First-principles data

| crystal | space group | system | functional | volume [Å³/atom] |
|---|---|---|---|---|
| GaHf2N | R3m, rhombohedral | at 7.5 GPa | r2SCAN | 14.8 |